Simulation summary

B2GP-PLYP-D3(BJ)//ωB97X-D3(BJ) gives the gas-phase dissociative ionization e⁻ + Mo(NMe2)4 → Mo(NMe2)3 + NMe2⁺ + 2 e⁻ (remark: not checked against measurements; a ground state's spin is unsure; the ion is taken intact, though it has a lower isomer) a 0 K thermochemical threshold energy of 11.96 eV. RPBE gives Pt(111)-supported W4 cluster (lowest form found, unreacted with the surface) (remark: the same calculation in r2SCAN+rVV10 missed its lab check) an energy per atom to break the cluster up completely into isolated adatoms on the surface of 0.31 eV, a single-atom removal energy, referenced to an isolated adatom on the surface of 0.54 eV, a formation energy per metal atom (reference: bulk metal) of 1.45 eV, an average binding energy per atom of the supported cluster, free-atom reference (positive = bound) of 6.20 eV and an energy required to break up into separate 2- and 2-atom clusters on the surface of 1.89 eV. PBEsol on HSE06 geometries predicts that a Si dangling bond (backed by three C) with added F (charge 0; 0.1 Å into the amorphous SiO2 from the interface at the Si face (0001) of 4H-SiC; nearest its centre are F at 0.8 Å, Si at 0.8 Å and C at 2.2 Å) in a stack of SiO2 on the polar faces of 4H-SiC (model 3) (remark: atoms' shifts narrowly missed their lab check; one small model of the interface) has a defect-induced Si 2p core-level binding-energy shift without final-state effects, for an individual atom 3.3 Å from the defect centre of 0.02 eV, a defect-induced O 1s core-level binding-energy shift without final-state effects, for an individual atom 3.3 Å from the defect centre of -0.04 eV, a defect-induced Si 2p core-level binding-energy shift without final-state effects, for an individual atom 3.4 Å from the defect centre of 0.03 eV, a defect-induced initial-state Si 2p binding-energy shift for one atom 3.7 Å from the defect center (lower-valued of 2 site types at that distance) of -0.05 eV, a defect-induced initial-state Si 2p binding-energy shift averaged over 2 atoms 3.7 Å from the defect center (higher-valued of 2 site types at that distance) of 0.05 eV and a defect-induced Si 2p core-level binding-energy shift without final-state effects, for an individual atom 3.8 Å from the defect centre of 0.05 eV. rev-vdW-DF2 predicts that adsorbed OH on Si-terminated C54-TiSi₂(111) (remark: this method missed its lab check) has a formation energy with H₂O(g) and H₂(g) as reference states of -0.84 eV. ωB97M-V//r2SCAN+rVV10 gives tetrakis(dimethylamido)hafnium adsorbed on a full inhibitor layer of methanesulfonic acid (bound by MeSO3H + OH* → CH3SO3* + H2O; 4.2 per nm²), less one molecule per cell, on amorphous HfO₂ with 6.7 OH/nm² (1.19 nm² cell) (remark: not checked against measurements; one patch of a glass that a learned potential made; the reference layer relaxed to a lower form) a molecular E_ads, negative for exothermic adsorption of -1.01 eV. harmonic transition-state theory on rev-vdW-DF2 predicts that the CH₂NH* → CH₂N* + H* step on the Ni-terminated δ-Ni₂Si(100) slab (axes b < a < c) (remark: this method missed its lab check on barriers) has a log10 of the forward rate constant in s⁻¹ at 200 °C of 1.1, a log10 of the forward rate constant in s⁻¹ at 300 °C of 3.2, a log10 of the forward rate constant in s⁻¹ at 400 °C of 4.7, a log10 of the site-normalized backward rate constant in s⁻¹ at unit coverages, 300 °C of 3.5 and a log10 of the reactive sticking probability at 300 °C of -1.5. scalar-relativistic ωB97M-V predicts that an isolated pair of neutral Sb and Au atoms (lowest electronic state found, spin-unrestricted) (remark: unlike r2SCAN's) has a number of unpaired electrons (nα − nβ) at r = 0.4 Å of 0.00. DFT (LDA) gives Ca-Ge co-doped wurtzite GaN with 8.33% Ca and 8.33% Ge on the cation sites (stress-free, one quasi-random Ga40Ca4Ge4N48 cell, single domain) (remark: not checked against measurements) an e33 of 0.85 C/m², an e31 of -0.43 C/m², an e15 of -0.36 C/m² and an effective e31 of a clamped film of -0.70 C/m². LDA on r2SCAN+rVV10 geometries gives a shorted capacitor of tetragonal (P4mm) KNbO3 (001) between VN(001) electrodes (17 cation planes thick, ending in NbO2, rock-salt VN strained to fit the film, abrupt single-domain model) (remark: not checked against measurements; sensitive to the k-mesh; carriers spilled into the film in r2SCAN+rVV10, so barriers and fields reflect a pinned band edge, not the interface) an out-of-plane E-field in the film (negative if depolarizing) of -0.1 MV/cm. harmonic transition-state theory on optB88-vdW//rev-vdW-DF2 predicts that the reaction Mo((CH3)3CN)2(N(CH3)2)* → Mo((CH3)3CN)(N(CH3)2)* + (CH3)3CN* on Mo(321) (remark: the same calculation in rev-vdW-DF2 missed its lab check on barriers; a ligand is bound by another atom than usual) has a log10 of the site-normalized backward rate constant in s⁻¹ at unit coverages, 300 °C of 0.4. r2SCAN ΔSCF predicts that an O atom (of a hydroxyl; neighbours In at 2.12 Å (which has 6 O), In at 2.30 Å (6 O), In at 2.41 Å (4 O); H at 1.022 Å; 1.02 Å from the defect) at interstitial H (charge -1; as a hydroxyl; nearest metals Zn at 2.6 Å, In at 2.7 Å, In at 2.7 Å, In at 2.7 Å and In at 2.9 Å) in amorphous InGaZnO₄ quenched at 270 K/ps (remark: a learned potential made the glass; it may ionize in a larger cell; metals trap two of the electrons, and in HSE06 such forms are almost never as stable as charge +1; without the cell's charged background, about 0.2 eV higher per unit of positive charge) has a XPS chemical shift ΔEb of the O 1s level relative to its mean in the defect-free film of 0.47 eV. PBEsol on rescaled r2SCAN geometries predicts that a freestanding [100]-oriented nanowire, 1.19 nm in diameter, of N1 Ti1 (Fm3̄m) (50 atoms per repeat, as Ti25N25) (remark: this method missed its lab check on elements' work functions) has a Φ of 2.91 eV. ωB97M-V/C-PCM//B3LYP-D4 gives the reaction H₂O₂ + Al(OH)₂(OAlF(OH)(H₂O))(H₂O) → AlF(OH)(OOH)(H₂O) + Al(OH)₃(H₂O) in water (undissociated molecules at 1 mol/L in pure water, no explicit solvent) (remark: checked against only a few measurements) a Gibbs free energy of reaction at 25 °C of 63.0 kJ mol⁻¹. binary-encounter-Bethe (BEB) theory on Hartree-Fock orbitals with an ωB97M-V threshold gives gaseous Nb(O)H3 (name: trihydridooxoniobium) (remark: not checked against measurements; Hartree-Fock's electronic state may differ from DFT's) a k_ion (Maxwellian electrons, kBT = 2 eV) of 1.2e-16 m³/s, a k_ion (Maxwellian electrons, kBT = 3 eV) of 1.2e-15 m³/s, a k_ion (Maxwellian electrons, kBT = 5 eV) of 9e-15 m³/s and a k_ion (Maxwellian electrons, kBT = 10 eV) of 4.9e-14 m³/s. r2SCAN + harmonic transition-state theory on rescaled RPBE geometries and vibrations predicts that Fᵢ migration in Co (Fm3̄m) (ferromagnetic, under 1 bar of F2, as if the solution stayed dilute and no compound formed) (remark: not checked against measurements; this functional tends to overestimate metals' moments) has a base-10 logarithm of the permeability in atoms per meter per second at 100 °C of -5.1, a base-10 logarithm of the permeability in atoms per meter per second at 400 °C of 5.3 and a base-10 logarithm of the permeability in atoms per meter per second at 800 °C of 10.2. r2SCAN on r2SCAN+rVV10 geometries gives a surface Si atom (bonded to 3 Si, and to I of the adsorbate; 0.3 Å below the adsorbate-free surface's top heavy atom) beside reacted HI (split into I (on Si) and H (on Si)) on bare Si(100), with buckled dimers (p(2×2)) (coverage 0.85 per nm²) (remark: other products may be lower) a Bader effective charge of silicon in the ground state of 0.31 e and a Bader charge of Si with the core hole (hole charge included) of -0.95 e.